a-InGaZnO₄ at a low density of 5.24 g/cm³, O atom (bonded to 1 In and 2 Zn; 2.85 Å from the defect) at interstitial H (charge +1; as a hydroxyl; nearest metals In at 2.8 Å, Zn at 2.9 Å, In at 3.0 Å, Zn at 3.0 Å and In at 3.1 Å) | LAK on r2SCAN geometries (remark: such values missed their lab check; a learned potential made the glass; includes a lasting rearrangement of the glass) | quadrupole coupling C_Q of ¹⁷O: 4.75 MHz
amorphous In-Ga-Zn oxide (In:Ga:Zn = 10:1:1), O atom (bonded to 3 In and 1 Ga; 3.35 Å from the defect) at an O vacancy holding two H (charge +2; as one H on metal and a hydroxyl; the missing O was bonded to 3 In and 1 Zn; nearest metals In at 1.9 Å, In at 2.3 Å, Zn at 2.6 Å, In at 2.8 Å and In at 3.4 Å) | HSE06 on r2SCAN geometries (remark: such values missed their lab check; a learned potential made the glass) | quadrupole coupling C_Q of ¹⁷O: 2.21 MHz
amorphous-phase In₂O₃, O atom (bonded to 4 In; 2.98 Å from the defect) (the higher in coupling of 2 such) at an O vacancy holding one H (charge +1; as H on metal; the missing O was bonded to 3 In; nearest metals In at 2.3 Å, In at 2.7 Å, In at 2.8 Å, In at 2.8 Å and In at 3.6 Å) | HSE06 on r2SCAN geometries (remark: such values missed their lab check; a learned potential made the glass) | quadrupole coupling C_Q of ¹⁷O: 2.86 MHz
amorphous indium zinc oxide with an atomic In:Zn ratio of 1:3, O atom (bonded to 1 In and 3 Zn at 1.89 to 2.15 Å), sample 4, generated by quenching, no defect introduced | r²SCAN (remark: such values missed their lab check; a learned potential made the glass) | quadrupole coupling C_Q of ¹⁷O: -1.65 MHz | field-gradient asymmetry η: 0.63